Computed values

Crystal	Case	Theory	Remark	Frequency of the soft mode polarized along a [1/cm]	Soft-mode wavenumber along b [1/cm]	Soft phonon frequency for polarization along c [1/cm]	Fractional soft-mode contribution to ε_ion along a	b-axis soft-mode contribution normalized to the b-axis ionic dielectric constant	Δε_soft/ε_ion along c
rock-salt MgO:B,Li with 1 B_Mg and 1 Li_Mg in 16 formula units	lowest arrangement found, stress-free, space group Cm, pseudocubic axes a ≤ b ≤ c	r2SCAN+rVV10	this method missed its lab check	448	448	399	0.12	0.12	0.15
PbTiO3 with the perovskite structure	(111) film at 0% biaxial strain, space group Cm, pseudocubic axes a ≤ b ≤ c	DFT-LDA	the same calculation in r2SCAN+rVV10 missed its lab check; the cell is polar, so this may be a frozen ferroelectric's response; r2SCAN+rVV10 missed a lab check of how strain shifts anatase's soft mode	49	49	58	0.53	0.53	0.26
(001)-oriented rock-salt MgO/ZnO superlattice	2 and 1 cation planes in turn, stress-free, space group I4/mmm, pseudocubic axes a ≤ b	DFT-LDA	the same calculation in r2SCAN+rVV10 missed its lab check	339	339	259	0.64	0.64	0.37
SrZrO3 perovskite (2 Sc_Zr + 1 O vacancy per 8 f.u.)	lowest arrangement found, stress-free, space group Pm, pseudocubic axes a ≤ b ≤ c	DFT-LDA	the same calculation in r2SCAN+rVV10 missed its lab check	118	239	221	0.12	0.15	0.15